First-principles data

Calculations on calcium scandate (CaSc2O4) in #62 with DFT-r2SCAN yield a net magnetization of 0.0 μB/atom. Calculations on ammonium copper trifluoride (NH4CuF3) in #43 with r²SCAN+rVV10 yield a net magnetization of 0.0 μB/atom. Calculations on MoSeF7 in #156 with r²SCAN+U+rVV10 yield a net magnetization of 0.0 μB/atom. With DFT-r2SCAN, we obtain for NbGaO3 in #14 a net magnetization of 0.0 μB/atom. With DFT-r2SCAN, we obtain for AlGaMn6Nb2Hf2 in #160 a net magnetization of 0.0 μB/atom. Calculations on As2TeSe2 in #166 with r²SCAN+D4 yield a net magnetization of 0.0 μB/atom. Calculations on PtIn3 in Immm with DFT-r2SCAN yield a net magnetization of 0.0 μB/atom. Calculations on ε-iron oxyhydroxide in #31 with r²SCAN+U yield a net magnetization of 0.0 μB/atom. With DFT-r2SCAN, we obtain for W2In2O5 in #14 a net magnetization of 0.0 μB/atom. Calculations on La2YGaO6 in P21/c with DFT-r2SCAN yield a net magnetization of 0.0 μB/atom. Calculations on Fe9Mg3O16 in #122 with r²SCAN+U yield a net magnetization of 1.3 μB/atom. With r²SCAN+rVV10, we obtain for AlSi2Bi in #1 a net magnetization of 0.0 μB/atom.